First-principles data

Task: estimate the r²SCAN result for Hf7Nb12Mo2W7C21 (P1, triclinic) (near configuration).
Answer: mean density of states in a window of roughly ±0.4 eV centred on EF 0.282 states/eV per atom

Q: What does TM give for Mo substituting for Pd (site 1 of 4) in Pd20Te7 (R-3) (1 in 20)?
A: The mean density of states in a window of roughly ±0.4 eV centred on EF is 0.525 states/eV per atom.

Q: What does r2SCAN+SOC give for Rh3Pd (P4/mmm, tetragonal)?
A: The mean density of states in a window of roughly ±0.4 eV centred on EF is 1.421 states/eV per atom.

Task: estimate the HISS result for In substituting for Sn in Hf2ZrSnSe8 (P3m1) (1 in 4) (remark: doubtful).
Answer: total spin magnetic moment of the cell 1 Bohr magnetons

Task: estimate the PBEsol+DMFT result for TiCoGeSi (Pmn21).
Answer: max. long-lived d moment (PM state) 0.118 Bohr magnetons, maximum equal-time d-shell moment 1.639 Bohr magnetons and quasiparticle mass renormalization 1.242

Q: What does r²SCAN give for a neutral H interstitial defect (H_i) in Ca2Ir4ZnGa3 (P-4m2, tetragonal) (40-atom supercell)?
A: The largest displacement of a host atom is 0.379 angstrom.

Q: What does GGA-PBEsol give for a neutral Cu vacancy (site 2 of 5) in NiCu7 (P2/m) (32-atom cell, Ni-rich)?
A: The formation energy is 1.32 eV.

Q: What does HISS give for the (010) surface of Y6RhZn5 (Cmmm) (22.2 Å film)?
A: The work function Φ is 3.61 eV.

Task: estimate the LC-ωPBE result for neutral antisite Se on the S sublattice (Se_S) (site 1 of 4) in ordered CdS0.5Se0.5 (R3m, rhombohedral) (48-atom supercell).
Answer: computed largest Eg near the Fermi energy 6.205 eV and computed energy gap between occupied and unoccupied states 6.205 eV

Task: estimate the GGA-PBEsol result for P substituting for Se (site 3 of 4) in a sheet of VPtSe4 (12.5% P) (remark: doubtful: the moment doesn't fit the electron count, so bands are partly filled on this k-mesh).
Answer: total spin magnetic moment of the cell 0.875 Bohr magnetons and largest local magnetic moment (spin contribution) 0.454 Bohr magnetons

Task: estimate the GGA-PBEsol result for neutral antisite Rh on the Pd sublattice (Rh_Pd) (site 2 of 3) in Ca4RhPd3 (P4/mmm, tetragonal) (32-atom supercell).
Answer: mean density of states in a window of roughly ±0.4 eV centred on EF 0.398 states/eV per atom

Task: estimate the HSE result for the (100) face of ZrPd3 (I4/mmm, tetragonal) (film thickness 4.0 Å).
Answer: computed energy gap 0.00 eV

Q: What does vdW-DF-C09 give for the (100) face of YRh3P (I4mm, tetragonal) (film thickness 3.9 Å) (remark: doubtful: it includes the strain energy of another functional's geometry)?
A: The surface energy σ is 2.11 J/m2.

Q: What does r2SCAN+rVV10 give for a neutral Zn monovacancy (V_Zn) (site 2 of 4) in YSc3Zn8 (P3m1, trigonal) (36-atom supercell)?
A: The mean density of states in a window of roughly ±0.4 eV centred on EF is 0.720 states/eV per atom.

Task: estimate the HSE result for a neutral Te vacancy (next to 1 Pt and 2 V) in a sheet of PtV2Te6 (27-atom cell).
Answer: work function Φ 5.19 eV

Q: What does HSE give for a neutral Al-on-P antisite in Zr6Al2P (P31m) (54-atom cell)?
A: The mean density of states in a window of roughly ±0.4 eV centred on EF is 0.712 states/eV per atom.

Task: estimate the r²SCAN result for Fr2PtH2 (I4/mmm, tetragonal).
Answer: computed largest Eg near the Fermi energy 1.568 eV and computed energy gap between occupied and unoccupied states 1.568 eV

Q: What does r²SCAN give for neutral antisite Ru on the Ga sublattice (Ru_Ga) (5-fold site) in LaRuNiGa2 (P4/nmm, tetragonal) (30-atom supercell)?
A: The average outward displacement of the defect's nearest neighbors is -0.088 angstrom and the largest displacement of a host atom is 0.169 angstrom.

Task: estimate the LDA result for BaGa2Ge2 (P-3m1, trigonal).
Answer: E_f -0.41 eV atom⁻¹

Task: estimate the N12 result for the (100) face of Ca2Pt2Sn (Immm, orthorhombic) (film thickness 8.9 Å) (remark: doubtful: it includes the strain energy of another functional's geometry).
Answer: surface energy σ 0.98 J/m2

Task: estimate the GGA-PBEsol result for Ga4Al2AsSb5 (C2) (remark: without LO-TO splitting).
Answer: ω_max(Γ) 330 cm-1

Measurements on UPd2Al3 (P6/mmm) find an ordered moment of 0.85 μB (hexagonal, for U).
Q: What does BEEF-vdW give for UPd2Al3 (P6/mmm, hexagonal) (remark: not the ground state)?
A: The mean density of states in a window of roughly ±0.4 eV centred on EF is 0.940 states/eV per atom, the degree of spin polarisation around EF is 54.89 % and the largest local magnetic moment (spin contribution) is 2.284 Bohr magnetons.

Task: estimate the DD-r2SCANH result for Si-site Li (Li_Si) in X1-lutetium monosilicate (on 1 of 4 sublattice sites).
Answer: computed energy gap between occupied and unoccupied states 4.123 eV, total spin magnetic moment of the cell 3 Bohr magnetons and largest local magnetic moment (spin contribution) 0.737 Bohr magnetons

Experimentally, bulk PbO2 (β, P42/mnm) has an optical gap of 1.7 eV.
Q: What does r2SCAN+rVV10 give for the (110) face of PbO2 (plumbic oxide) (C2/m, monoclinic) (film thickness 8.8 Å)?
A: The computed energy gap is 0.63 eV.